DFT-r2SCAN gives FeNiAu2 in P4mm a heat of formation of 0.0 eV per atom.

DFT-r2SCAN gives the 119Sn Mössbauer spectrum of Sc2FeSn2 in C2/m an average isomer shift relative to CaSnO3 or SnO2 of 1.75 mm/s.

DFT-HSE06 predicts that SrPtO3 in Pnma has a calculated bandgap of 1.7 eV.

DFT-r2SCAN gives Mg3Pd2Au in P4/mmm a heat of formation of -0.7 eV per atom.

r2SCAN+rVV10 shifted to the HSE06 gap predicts that TlAuCl3 in C2/m has a refractive index in the long-wavelength limit of 2.16, an ion-clamped dielectric constant of 4.66, a refractive index n (λ = 589 nm) of 2.49, an optical birefringence (λ → ∞) of 0.379, a birefringence (λ = 589 nm) of 0.755 and a direct absorption onset at α = 1 μm⁻¹ of 2.14 eV.

DFT-r2SCAN predicts that WNi4Pd in F-43m has a D(EF) of 0.77 per eV per atom.

DFT-r2SCAN predicts that Sc2GaTe in Cmcm has a C11 of 123 GPa, a C12 of 46.4 GPa, a C13 of 51.1 GPa, a C22 of 89.2 GPa, a C23 of 41.0 GPa and a C33 of 129 GPa.

r2SCAN+rVV10 gives MnIn2Se2S2 in C2 a V/N of 26 Å³ per atom.

r2SCAN+rVV10 predicts that Ra2HOAt in C2/m has a H quadrupolar coupling magnitude of 0.0050 MHz, a highest-frequency H NQR line of 0.0045 MHz, a Vzz at the At nucleus of -10.6 ×10²¹ V/m² and an EFG asymmetry parameter η at the At site of 0.67.

DFT-r2SCAN gives La2Ir5Ge3 in Ibam an unscreened Drude plasma energy of 2.27 eV, a minimum Drude plasma frequency over polarization directions of 1.90 eV, a first (lowest) plasmon energy of 15.45 eV, a quasi-static Q_LSPR (−ε1/ε2) at 633 nm of 0.06, a solar energy absorption of an opaque layer of 44 % and a visible light transmission (VLT) through a 10 nm film of 27 %.

DFT-r2SCAN gives Heusler Ru2TaAl in Fm-3m an ε′(633 nm) of 25 and an imaginary part of the relative permittivity at 633 nm of 20.

DFT-r2SCAN gives Ba3La in P-6m2 a mean net atomic charge of Ba from Bader analysis of 0.20 e and a mean net atomic charge of La from Bader analysis of -0.57 e.